When an In atom (neighbours O at 2.13, 2.14, 2.14, 2.17 and 2.21 Å; nearest metal In at 3.00 Å; 2.62 Å from the defect) at an O vacancy holding one H (charge 0; as H on metal; the missing O was bonded to 3 In; nearest metals Ga at 2.0 Å, In at 2.3 Å, In at 2.3 Å, In at 2.6 Å and In at 3.7 Å) in amorphous oxide with a metal composition of In:Ga:Zn = 4:1:1 is calculated with HSE06 on r2SCAN geometries (remark: a learned potential made the glass; the structure isn't a minimum in HSE06; it may ionize in a larger cell; this form is never the stable one in HSE06), the atomic s spin population ρs in the PAW sphere is 0.005 electrons, the p-projected spin density integrated over the atomic PAW sphere is 0.006 electrons and the spin-up minus spin-down d occupation in the atom's PAW sphere is 0.003 electrons.
When a Zn atom (neighbours O at 1.95, 1.96 and 1.97 Å; nearest metal Ga at 2.68 Å; 4.86 Å from the defect) at an O vacancy holding one H (charge 0; as H on metal; the missing O was bonded to 1 Ga and 2 Zn; nearest metals Zn at 1.8 Å, Zn at 2.1 Å, Zn at 2.7 Å, Ga at 2.7 Å and Zn at 2.8 Å) in amorphous Ga-Zn oxide (Ga:Zn = 1:5) is calculated with LAK on r2SCAN geometries (remark: a learned potential made the glass; this form is never the stable one in HSE06), the atomic s spin population ρs in the PAW sphere is 0.060 electrons, the p-projected spin density integrated over the atomic PAW sphere is 0.056 electrons and the spin-up minus spin-down d occupation in the atom's PAW sphere is 0.002 electrons.
We ran HSE06 on r2SCAN geometries on an O atom (neighbours Zn at 1.97 Å (which has 4 O), Zn at 1.98 Å (3 O), Zn at 2.03 Å (4 O), In at 2.14 Å (3 O); 3.14 Å from the defect) at an O vacancy holding one H (charge 0; as H on metal; the missing O was bonded to 4 Zn; nearest metals Zn at 1.8 Å, Zn at 2.2 Å, Zn at 2.8 Å, Zn at 2.9 Å and In at 3.4 Å) in amorphous oxide with a metal composition of In:Ga:Zn = 1:3:6 (remark: a learned potential made the glass; it may ionize in a larger cell; this form is never the stable one in HSE06) and found that its atomic s spin population ρs in the PAW sphere is 0.015 electrons and its p-projected spin density integrated over the atomic PAW sphere is 0.082 electrons.
We ran r2SCAN meta-GGA on an O atom (neighbours Ga at 1.87 Å (which has 3 O), In at 2.14 Å (5 O), In at 2.25 Å (5 O), In at 2.33 Å (6 O); 2.59 Å from the defect) at an O vacancy (charge +1; the missing O was bonded to 2 In and 1 Ga; nearest metals Ga at 1.8 Å, In at 2.1 Å, In at 2.3 Å, In at 3.2 Å and Ga at 3.3 Å) in amorphous In-Ga oxide (In:Ga = 2:1) (remark: a learned potential made the glass; the structure isn't a minimum in HSE06; it may ionize in a larger cell; this form is never the stable one in HSE06) and found that its atomic s spin population ρs in the PAW sphere is 0.007 electrons and its p-projected spin density integrated over the atomic PAW sphere is 0.046 electrons.
When an In atom (neighbours O at 2.05, 2.18, 2.18, 2.18 and 2.41 Å; nearest metal Zn at 3.18 Å; 6.72 Å from the defect) at an O vacancy holding one H (charge 0; as H on metal; the missing O was bonded to 3 In; nearest metals In at 2.1 Å, In at 2.1 Å, In at 2.2 Å, In at 3.1 Å and Zn at 3.5 Å) in amorphous In-Zn oxide (In:Zn = 5:1) is calculated with HSE06 on r2SCAN geometries (remark: a learned potential made the glass; the structure isn't a minimum in HSE06; it may ionize in a larger cell; this form is never the stable one in HSE06), the atomic s spin population ρs in the PAW sphere is 0.005 electrons, the p-projected spin density integrated over the atomic PAW sphere is 0.002 electrons and the spin-up minus spin-down d occupation in the atom's PAW sphere is 0.001 electrons.
When an O atom (neighbours Zn at 1.95 Å (which has 5 O), Ga at 2.06 Å (5 O), In at 2.10 Å (5 O), In at 2.21 Å (6 O); 2.57 Å from the defect) at an O vacancy with one H 2.9 Å away (charge 0; as H on metal; the missing O was bonded to 3 In and 1 Ga; the metals nearest to the vacant site are In at 1.8 Å, In at 2.2 Å, Ga at 2.2 Å, In at 3.4 Å and In at 3.6 Å) in amorphous-phase InGaZnO4 is calculated with HSE06 on r2SCAN geometries (remark: a learned potential made the glass; it may ionize in a larger cell; this form is never the stable one in HSE06), the atomic s spin population ρs in the PAW sphere is 0.004 electrons and the p-projected spin density integrated over the atomic PAW sphere is 0.049 electrons.
We ran HSE06 on r2SCAN geometries on an H atom (neighbours Ga at 1.67 Å (which has 4 O), Zn at 1.75 Å (3 O); nearest O at 2.75 and 2.92 Å) at an O vacancy holding one H (charge 0; as H on metal; the missing O was bonded to 2 Ga and 1 Zn; nearest metals Zn at 1.7 Å, Ga at 2.1 Å, Ga at 2.1 Å, Ga at 3.4 Å and Zn at 3.4 Å) in a-Ga-Zn-O (cation ratio Ga:Zn = 1:2) (remark: a learned potential made the glass; it may ionize in a larger cell; this form is never the stable one in HSE06) and found that its atomic s spin population ρs in the PAW sphere is 0.012 electrons.
We ran LAK on r2SCAN geometries on an O atom (neighbours Zn at 2.00 Å (which has 4 O), In at 2.05 Å (3 O), In at 2.18 Å (6 O), In at 2.26 Å (6 O); 3.74 Å from the defect) at an O vacancy holding one H (charge 0; as H on metal; the missing O was bonded to 2 In and 1 Zn; nearest metals Zn at 1.9 Å, In at 2.1 Å, In at 2.9 Å, In at 3.2 Å and In at 3.4 Å) in a-In-Zn-O (cation ratio In:Zn = 1:1) (remark: a learned potential made the glass; it may ionize in a larger cell; this form is never the stable one in HSE06) and found that its atomic s spin population ρs in the PAW sphere is 0.004 electrons and its p-projected spin density integrated over the atomic PAW sphere is 0.045 electrons.